Computed values

| Crystal | System | Theory | Remark | Result |
|---|---|---|---|---|
| amorphous Si44O66 cell representing SiOₓ at x = 1.5 | reaction Si-O + HF → Si-F + H-O of one molecule with one Si-O bond, at one 1.63 Å bond picked as typical, with the attacked Si bonded to 3 O and 1 Si, and the leaving O to 2 Si at an angle of 146° to the bond, in the product | r2SCAN+rVV10 | the glass is a bond-switching model | Bader charge of the attacked Si 2.43 e; Bader charge of the leaving O -1.47 e; Bader charge of the molecule's F -0.86 e; Bader charge of the transferred H 0.67 e |
| organosilicate glass (SiCOH) with CH2 as a quarter of its bridges (modelled as Si32C16O48H32) | reaction Si-C + H2O → Si-OH + H-C of one molecule with one Si-C bond, at one 1.87 Å bond picked as typical, with the attacked Si bonded to 2 O and 2 C, and the leaving C to 2 H and 2 Si at angles of 108°, 108° and 120° to the bond, at the transition state | r2SCAN+rVV10 | the glass is a bond-switching model | Bader charge of the attacked Si 3.05 e; Bader charge of the leaving C -1.30 e; Bader charge of the molecule's O -1.33 e; Bader charge of the transferred H 0.43 e |
| hydrogenated amorphous silicon carbide (SiC:H) with 42% H (modelled as Si40C44H60) | reaction Si-Si + HF → Si-F + H-Si of one molecule with one Si-Si bond, at one 2.4 Å bond picked as typical, with the attacked Si bonded to 1 H, 1 C and 2 Si, and the leaving Si to 3 C and 1 Si at angles of 89°, 111° and 119° to the bond, before the molecule comes | r2SCAN+rVV10 | the glass is a bond-switching model | Bader charge of the attacked Si 1.09 e; Bader charge of the leaving Si 2.21 e |
| non-crystalline Si2N2O | reaction Si-O + NH3 → Si-NH2 + H-O of one molecule with one Si-O bond, precursor complex at one typical site, r(Si–O) = 1.61 Å, first shell of attacked Si: 1 O + 3 N, of leaving O: 2 Si, θ(Si–O–Si) = 163° | r2SCAN+rVV10 | a learned potential made the glass; other bonds change too | Bader charge of the attacked Si 3.11 e; Bader charge of the leaving O -1.64 e; Bader charge of the molecule's N -1.39 e; Bader charge of the transferred H 0.44 e |
| amorphous SiOCN with 11% H (modelled as Si40O40N18C10H14) | reaction Si-N + H2 → Si-H + H-N of one molecule with one Si-N bond, at one 1.73 Å bond picked as typical, with the attacked Si bonded to 2 O, 1 N and 1 C, and the leaving N to 3 Si at angles of 116° and 118° to the bond, with the molecule beside it, before it reacts | r2SCAN+rVV10 | the glass is a bond-switching model | Bader charge of the attacked Si 3.09 e; Bader charge of the leaving N -2.32 e; Bader charge of the molecule's attacking H 0.01 e; Bader charge of the transferred H -0.01 e |
| hydrogenated amorphous silicon carbonitride (SiCN:H) with 39% H (modelled as Si36N22C28H54) | reaction Si-N + H2O → Si-OH + H-N of one molecule with one Si-N bond, at one 1.79 Å bond picked for a low product, with the attacked Si bonded to 4 N, and the leaving N to 3 Si at angles of 112° and 127° to the bond, before the molecule comes | r2SCAN+rVV10 | the glass is a bond-switching model | Bader charge of the attacked Si 3.08 e; Bader charge of the leaving N -2.32 e |
| porous organosilicate glass (SiCOH) with two methyl groups to three Si (modelled as Si27C18O45H54) | reaction Si-CH3 + H2 → Si-H + CH4 of one molecule with one Si-CH3 bond, at one 1.83 Å bond picked as typical, with the attacked Si bonded to 3 O and 1 C, and the leaving C to 3 H and 1 Si at angles of 110°, 110° and 112° to the bond, with the molecule beside it, before it reacts | r2SCAN+rVV10 | the glass is a bond-switching model | Bader charge of the attacked Si 3.16 e; Bader charge of the leaving C -0.76 e; Bader charge of the molecule's attacking H 0.00 e; Bader charge of the transferred H 0.00 e |
| amorphous SiN:H containing 20 at.% hydrogen (modeled as Si44N62H26) | reaction Si-H + H2S → Si-SH + H2 of one molecule with one Si-H bond, at one 1.47 Å bond picked for a low transition state, with the attacked Si bonded to 1 H and 3 N, and the leaving H to 1 Si, in the product | r2SCAN+rVV10 | the glass is a bond-switching model | Bader charge of the attacked Si 2.93 e; Bader charge of the molecule's S -0.64 e |
| fluorine-doped silicate glass (SiOF) with 7 at% F (Si36F8O68 supercell) | reaction Si-F + H2 → Si-H + HF of one molecule with one Si-F bond, at one 1.59 Å bond picked for a low transition state, with the attacked Si bonded to F at 1.59, O at 1.60, O at 1.60 and O at 1.62 Å, and the leaving F to 1 Si, at the transition state | r2SCAN+rVV10 | the glass is a bond-switching model | Bader charge of the attacked Si 3.21 e; Bader charge of the leaving F -0.78 e; Bader charge of the molecule's attacking H -0.45 e; Bader charge of the transferred H 0.43 e |
| compacted SiO2 glass | reaction Si-O + H2O → Si-OH + H-O of one molecule with one Si-O bond, pre-reaction complex at a representative 1.63 Å Si–O bond, attacked Si coordinated by 4 O, leaving O by 2 Si at 131° to that bond | r2SCAN+rVV10 | the glass is a bond-switching model; other bonds change too | Bader charge of the attacked Si 3.26 e; Bader charge of the leaving O -1.63 e; Bader charge of the molecule's O -1.39 e; Bader charge of the transferred H 0.70 e |
| organosilicate glass (SiCOH) with one methyl group to three Si (modelled as Si30C10O55H30) | reaction Si-O + HCl → Si-Cl + H-O of one molecule with one Si-O bond, at one 1.62 Å bond picked as typical, with the attacked Si bonded to 4 O, and the leaving O to 2 Si at an angle of 132° to the bond, in the product | r2SCAN+rVV10 | the glass is a bond-switching model | Bader charge of the attacked Si 3.20 e; Bader charge of the leaving O -1.47 e; Bader charge of the molecule's Cl -0.75 e; Bader charge of the transferred H 0.66 e |
| amorphous SiOₓ with x = 1.75 (modelled as Si40O70) | reaction Si-O + NH3 → Si-NH2 + H-O of one molecule with one Si-O bond, at one 1.63 Å bond picked for a low transition state, with the attacked Si bonded to 4 O, and the leaving O to 2 Si at an angle of 137° to the bond, at the transition state | r2SCAN+rVV10 | the glass is a bond-switching model | Bader charge of the attacked Si 3.23 e; Bader charge of the leaving O -1.52 e; Bader charge of the molecule's N -1.54 e; Bader charge of the transferred H 0.59 e |
| SiBCN (amorphous, 8 at% H, model formula Si28B24N54C8H10) | reaction Si-N + H2O → Si-OH + H-N of one molecule with one Si-N bond, at one 1.72 Å bond picked as typical, with the attacked Si bonded to 3 N and 1 C, and the leaving N to 1 B and 2 Si at angles of 108° and 117° to the bond, in the product | r2SCAN+rVV10 | the glass is a bond-switching model; other bonds change too; the attacked bond doesn't fully break | Bader charge of the attacked Si 3.01 e; Bader charge of the leaving N -1.98 e; Bader charge of the molecule's O -1.54 e; Bader charge of the transferred H 0.42 e |
| amorphous silicon oxycarbide with 9% C and no H (modelled as Si42C10O64) | reaction Si-O + H2O → Si-OH + H-O of one molecule with one Si-O bond, at one 1.63 Å bond picked as typical, with the attacked Si bonded to 3 O and 1 C, and the leaving O to 2 Si at an angle of 139° to the bond, with the molecule beside it, before it reacts | r2SCAN+rVV10 | the glass is a bond-switching model; other bonds change too | Bader charge of the attacked Si 3.06 e; Bader charge of the leaving O -1.63 e; Bader charge of the molecule's O -1.37 e; Bader charge of the transferred H 0.66 e |
| non-crystalline Hf2Si2O5N2 | reaction Si-O + HF → Si-F + H-O of one molecule with one Si-O bond, at one 1.64 Å bond picked for a low transition state and for a low product, with the attacked Si bonded to 3 O and 1 N, and the leaving O to 1 Si and 2 Hf at angles of 90° and 138° to the bond, at the transition state | r2SCAN+rVV10 | a learned potential made the glass; other bonds change too; the attacked bond doesn't fully break | Bader charge of the attacked Si 3.18 e; Bader charge of the leaving O -1.52 e; Bader charge of the molecule's F -0.81 e; Bader charge of the transferred H 0.71 e |
| carbon-doped oxide (SiCOH) with one CH3 per Si (amorphous Si22C22O33H66 model) | reaction Si-CH3 + H2 → Si-H + CH4 of one molecule with one Si-CH3 bond, reaction product from one 1.86 Å bond picked for low TS energy, with 2 O and 2 C on the attacked Si and 3 H and 1 Si on the leaving C, whose other bonds made 110°, 111° and 112° with the reacting bond | r2SCAN+rVV10 | the glass is a bond-switching model | Bader charge of the attacked Si 3.01 e; Bader charge of the molecule's attacking H -0.68 e |
| amorphous SiO2 with one OH group to six Si (modelled as Si36O75H6) | reaction Si-OH + H2 → Si-H + H2O of one molecule with one Si-OH bond, at one 1.62 Å bond picked as typical, with the attacked Si bonded to 4 O, and the leaving O to 1 H and 1 Si at an angle of 116° to the bond, in the product | r2SCAN+rVV10 | the glass is a bond-switching model | Bader charge of the attacked Si 3.13 e; Bader charge of the molecule's attacking H -0.65 e |
| Si46N32C26H28 model of a-SiCN:H at 21 at% H | reaction Si-H + HF → Si-F + H2 of one molecule with one Si-H bond, at one 1.49 Å bond picked as typical, with the attacked Si bonded to H at 1.49, N at 1.87, C at 1.88 and C at 1.98 Å, and the leaving H to 1 Si, with the molecule beside it, before it reacts | r2SCAN+rVV10 | the glass is a bond-switching model | Bader charge of the attacked Si 2.74 e; Bader charge of the leaving H -0.67 e; Bader charge of the molecule's F -0.81 e; Bader charge of the transferred H 0.73 e |
| a-Si:H with 10 at.% H (H12Si108 model) | reaction Si-H + H2 → Si-H + H2 of one molecule with one Si-H bond, at one 1.5 Å bond picked as typical, with the attacked Si bonded to H at 1.50, Si at 2.38, Si at 2.39 and Si at 2.41 Å, and the leaving H to 1 Si, with the molecule beside it, before it reacts | r2SCAN+rVV10 | a learned potential made the glass | Bader charge of the attacked Si 0.60 e; Bader charge of the leaving H -0.64 e; Bader charge of the molecule's attacking H 0.00 e; Bader charge of the transferred H -0.03 e |
| non-crystalline Al2SiO5 | reaction Si-O + H2O → Si-OH + H-O of one molecule with one Si-O bond, at one 1.61 Å bond picked for a low product, with the attacked Si bonded to 4 O, and the leaving O to 1 Si and 1 Al at an angle of 113° to the bond, with the molecule beside it, before it reacts | r2SCAN+rVV10 | a learned potential made the glass; other bonds change too | Bader charge of the attacked Si 3.23 e; Bader charge of the leaving O -1.61 e; Bader charge of the molecule's O -1.37 e; Bader charge of the transferred H 0.69 e |
| silicon-rich hydrogenated amorphous silicon nitride (SiN:H) with 13% H (modelled as Si52N56H16) | reaction Si-N + H2 → Si-H + H-N of one molecule with one Si-N bond, at one 1.85 Å bond picked for a low transition state, with the attacked Si bonded to 4 N, and the leaving N to 3 Si at angles of 110° and 131° to the bond, before the molecule comes | r2SCAN+rVV10 | the glass is a bond-switching model | Bader charge of the attacked Si 3.03 e; Bader charge of the leaving N -2.25 e |